a-SiO2 with an OH site density of 4.1 sites/nm², bis(acetylacetonato)dicarbonylruthenium adsorbed on a full inhibitor layer of acetic acid (bound by AcOH + OH* → C2H3O2* + H2O; 3.4 per nm²), less one molecule per cell,, 1.45 nm² periodic slab model by r2SCAN+rVV10 (remark: one patch of a glass that a learned potential made; the slab has a lower form) => minimum O(molecule)–H(surface) distance 1.69 Å, Δz of the precursor's Ru from the undisturbed layer's top heavy atom, positive above it 0.6 Å, Q_Bader(adsorbate) 0.03 e
gas-phase dissociation MoCl(OEt) → MoCl + OEt by r2SCAN-D4//ωB97X-D3(BJ) (remark: not checked against measurements; a structure keeps a stray imaginary mode) => bond dissociation energy at 0 K 3.46 eV
bare (111) face of copper, reaction C4H9S* + H2 → BuSH + H* at a full inhibitor layer of butanethiol (bound by BuSH → C4H9S* + ½ H2; 6.1 per nm²), 10 Pa gas pressure, 1.48 nm² cell by transition-state theory on r2SCAN+rVV10 (remark: this method missed its lab check on layers' densities and losses; a higher saddle may lie on the way) => log10(r_net / s⁻¹) per site at 150 °C, competing reactions neglected -12.1, log10(r_net / s⁻¹) per site at 250 °C, competing reactions neglected -8.4, log10(r_net / s⁻¹) per site at 350 °C, competing reactions neglected -6.2, log10(r_net / s⁻¹) per site at 450 °C, competing reactions neglected -4.8
MoI2 adsorbed on the Mo/N-terminated (001) surface of β-Mo2N by optB88-vdW//rev-vdW-DF2 (remark: the same calculation in rev-vdW-DF2 missed its lab check; the program warned about an electronic state) => formation energy relative to Mo(s), HI(g) and H2(g) -3.26 eV
gas-phase dissociative electron attachment e⁻ + InCpCl2 → InCl2⁻ + Cp by r2SCAN-D4//ωB97X-D3(BJ) (remark: not checked against measurements) => thermochemical threshold E_th(0 K) -1.15 eV
the reaction cyclo[CH(SiCl)CHCHCHCH]* → cyclo[CH(Si)CHCHCHCH]* + Cl* on Co/Si-terminated CoSi2(110) by harmonic transition-state theory on r2SCAN+rVV10//rev-vdW-DF2 (remark: the same calculation in rev-vdW-DF2 missed its lab check on barriers) => log10 k_fwd (s⁻¹) at 200 °C 6.3, log10 k_fwd (s⁻¹) at 300 °C 7.8, log10 k_fwd (s⁻¹) at 400 °C 8.8, log10 k_b (s⁻¹ per site, unit coverages) at 300 °C 6.5
PtSbS [P2_13], relaxed using the r2SCAN functional by r2SCAN+SOC => resistivity–mean free path product, constant-λ approximation 28.1 ×10⁻¹⁶ Ω m²
the reaction AlCl2* → AlCl* + Cl* on Al/Sc-terminated Al3Sc(111) by RPBE//rev-vdW-DF2 (remark: this method puts whole depositions too far uphill) => reaction energy at infinite separation of the adsorbed species -0.08 eV
tetragonal P42/nmc ZrO2 co-doped with Ta on 12.5% of cation sites and N on 6.25% of anion sites, zero stress, one Zr28Ta4O60N4 special quasirandom structure (SQS) by r²SCAN (remark: not checked against measurements) => short lattice constant of the pseudocubic cell 5.086 Å, intermediate edge length of the pseudocubic cell 5.092 Å, longest cell edge in the pseudocubic setting 5.270 Å
NH2 on clean Ru(0001), undissociated, 0.99 molecules/nm² by r2SCAN+rVV10 => E_def(surface) 0.12 eV, adsorbate distortion energy 0.02 eV, interaction energy of the deformed adsorbate and surface -3.41 eV, dispersion component of the adsorption energy from the nonlocal correlation functional -0.18 eV, ΔZPE_ads 0.19 eV, highest adsorbate harmonic frequency 3513 cm⁻¹
N at the coherent interface of Rh(111) with Ru(0001), one solute atom per 0.75 nm², matched at 1:1 surface cells, rotated by 0°, Ru strained by -0.6% and -0.6% by RPBE (remark: the same calculation in r2SCAN missed its lab check; an idealized interface, with no sites tried inside the Ru; the conductor would break within itself first) => Rice-Wang change in cleavage work per impurity atom (negative when embrittling), impurity left on the Ru side of the cleaved interface -2.70 eV
amorphous mixed oxide of indium, gallium and zinc in the atomic proportions 1:3:6, Ga atom (neighbours O at 1.80, 1.83, 1.86 and 1.93 Å; nearest metal Zn at 3.02 Å; 3.93 Å from the defect) at an O vacancy (charge +1; the missing O was bonded to 1 Ga and 3 Zn; nearest metals Zn at 1.7 Å, Zn at 1.7 Å, Zn at 2.5 Å, Ga at 2.8 Å and Zn at 3.1 Å) by HSE06 on r2SCAN geometries (remark: not checked against measurements; a learned potential made the glass; this method's Ga and In couplings were 30 to 70% too small in two measured radicals; the isotropic part lacks core polarization; this form is never the stable one in HSE06) => isotropic hyperfine parameter for ⁶⁹Ga 41.8 MHz, gallium-69 principal hyperfine value of least magnitude 40.3 MHz, ⁶⁹Ga hyperfine principal value (intermediate in magnitude) 40.6 MHz, ⁶⁹Ga hyperfine principal value (largest in magnitude) 44.4 MHz